Calculated properties

## gas-phase dissociative electron attachment e⁻ + LaCp2(SiH3) → LaCp2 + SiH3⁻
ωB97M-V//ωB97X-D3(BJ) results
remark: not checked against measurements
0 K thermochemical threshold energy: 1.25 eV

## Al$_{2}$SbAs (space group P$\bar{4}$m2), Na interstitial, atomically ordered alloy, growth limit most favourable to defect formation, sodium chemical potential of -0.67 eV measured from the element
r2SCAN+rVV10 with HSE06 band edges + a hydrogenic model with r2SCAN's band mass results
remark: a lower state may be missing; not checked against measurements
defect formation energy of the 0 charge state for E$_{F}$ at the valence band edge: 1.35 eV

## amorphous In-Ga-O with In:Ga = 1:2, O atom (bonded to 3 Ga at 1.84 to 1.93 Å), quenched sample no. 7, free of defects
HSE06 on r2SCAN geometries results
remark: such values missed their lab check; a learned potential made the glass
oxygen-17 quadrupolar coupling C_Q: 6.82 MHz

## monoclinic Ga$_{2}$O$_{3}$, Hf replacing Ga complexed with C replacing O, charge -1, on the Ga site with 6 O at 1.94 to 2.08 Å and the O site with 4 Ga at 1.87 to 2.08 Å, atom: C with 3 Ga at 1.86 to 1.97 Å and 1 Hf at 2.10 Å, part of the defect
r2SCAN ΔSCF results
remark: such values missed their lab check; less sure, as charge may have moved towards the hole
C 1s BE shift referenced to the C_i defect with charge +4: -11.76 eV
C 1s XPS shift due to final-state effects (referenced to interstitial carbon in the +4 charge state): -1.18 eV

## rutile GeO$_{2}$ (space group P4$_{2}$/mnm), H interstitial complexed with As replacing Ge, charge +1, spin 1/2, about C1 symmetry, nucleus: O with 2 Ge at 1.87 to 1.90 Å and 1 As at 1.97 Å, 1.97 Å from the atom with the most spin
r2SCAN on HSE06 geometries results
remark: this charge is never the stable one; in a test radical the isotropic part was over 25% off the all-electron value
Fermi contact hyperfine coupling a$_{iso}$ of ¹⁷O: -110 MHz
¹⁷O anisotropic hfi parameter (A∥ − a)/2: -12.7 MHz

## monoclinic HfO2 (space group P21/c), La on Hf's site next to Nb on Hf's site, charge +2, spin 1, about C1 symmetry, nucleus: O with 3 Hf at 2.13 to 2.29 Å and 1 O at 2.36 Å, with the most spin
r2SCAN on HSE06 geometries results
remark: in a test radical the isotropic part was over 25% off the all-electron value
Fermi contact hyperfine coupling a$_{iso}$ of ¹⁷O: -40.8 MHz
¹⁷O anisotropic hfi parameter (A∥ − a)/2: -51.5 MHz

## prereaction complex for the ligand exchange WO(CH$_{3}$)$_{2}$F$_{2}$(g) + Al(CH$_{3}$)$_{3}$(g) → WO(CH$_{3}$)$_{3}$F(g) + Al(CH$_{3}$)$_{2}$F(g), multiplicity: singlet
r2SCAN-D4//ωB97X-D3(BJ) results
remark: not checked against measurements
ΔH(298 K) relative to separated reactants: -60.8 kJ/mol

## Ge, P–vacancy pair, at the measured lattice, charge -2, spin 1/2, about Cs symmetry, nucleus: Ge with 4 Ge at 2.46 to 2.51 Å, 4.43 Å from the atom with the most spin, mean of 2 alike
HSE06 hybrid DFT results
remark: probably depends on the cell's size; sensitive to the k-mesh
integrated spin magnetization in the atom's Voronoi volume: 0.014 electrons
site-projected net spin of s character (PAW sphere): 0.002 electrons
atomic p spin population ρ$_{p}$ (PAW sphere): 0.007 electrons

## NiCl$_{2}$(10$\bar{1}$4) with a single NiCl$_{2}$ unit added, reaction Ni(TMEDA)* + 2 Cl* → NiCl2(TMEDA)(g) (TMEDA = tetramethylethylenediamine) at the added Ni atom (originally bonded to 4 Cl), A = 1.44 nm² per surface cell
ωB97M-V//r2SCAN+rVV10 results
remark: not checked against measurements
desorption energy (E$_{des}$) of the etch product: 1.99 eV

## tantalum nitride TaN (space group P$\bar{6}$2m), added Sn atom, kick-out configuration on an N site
r2SCAN meta-GGA results
partial charge on tin from Bader analysis: -0.63 e
atomic magnetic moment of tin: 0 μB
trace of the relaxation volume tensor: 27.3 Å^3
closest Sn-Ta contact: 2.42 Å
closest Sn-N contact: 2.82 Å

## zirconium nitride ZrN (space group Fm$\bar{3}$m), sulfur trapped by the zirconium vacancy, S in 1-fold N coordination
r2SCAN meta-GGA results
remark: not checked against measurements; the lowest interstitial has a host atom off its site, which may take a high barrier to reach; in the undisturbed crystal it would dissolve less, bind to vacancies much more strongly and perhaps move faster; the small cell strains the interstitial, raising its energy
ZPE-uncorrected E$_{bind}$(S_i–vacancy) with attraction taken as positive: 1.75 eV
E$_{bind}$(S_i–vacancy) incl. ZPE (attraction positive): 1.77 eV

## Al substituting for W in amorphous W$_{64}$B$_{20}$N$_{16}$, mean value over the sites sampled
r2SCAN meta-GGA results
remark: not checked against measurements; a learned potential made the glass; only 2 sites gave a value; sites were chosen for an easy hop of the host's atom
solute–vacancy binding energy for an adjacent W vacancy (positive = attraction): 0.13 eV

## In$_{2}$O$_{3}$ in the amorphous phase, O atom (bonded to 4 In at 2.12 to 2.24 Å), quenched sample no. 6, free of defects
HSE06 on r2SCAN geometries results
remark: such values missed their lab check; a learned potential made the glass; the sign means little, as η is near 1
oxygen-17 quadrupolar coupling C_Q: 2.45 MHz

## bare MgO(100) surface, ordered monolayer of the amine C4H11N (R-NH2 → RNH2*, R = butyl), 3.79 × 10¹⁴ molecules/cm², 1 per cell
optB88-vdW on rev-vdW-DF2 geometries results
remark: this kind of calculation missed its lab check; such changes were mostly too negative
Φ$_{coated}$ − Φ$_{uncoated}$ (step in E$_{vac}$ at zero band bending): -1.59 eV

## titanium aluminum carbide Ti$_{2}$AlC (space group P6$_{3}$/mmc), helium trapped by the aluminum vacancy, He in 3-fold Ti coordination
r2SCAN meta-GGA results
partial charge on helium from Bader analysis: -0.10 e
Bader atomic volume of helium: 6.8 Å^3

## amorphous In-Zn-O with In:Zn = 1:2, Zn atom (neighbours O at 1.88, 1.98 and 2.08 Å; H at 1.60 Å; nearest metal Zn at 2.58 Å; 1.6 Å from the defect) at interstitial H (charge -1; as H on metal; nearest metals Zn at 1.6 Å, Zn at 1.7 Å, Zn at 3.2 Å, Zn at 3.2 Å and Zn at 3.2 Å)
r2SCAN ΔSCF results
remark: not checked against measurements; a learned potential made the glass; usually not the lowest form at this charge; without the cell's charged background, about 0.2 eV higher per unit of positive charge
Zn 2p core-level binding energy shift relative to the Zn average in the defect-free film: 0.18 eV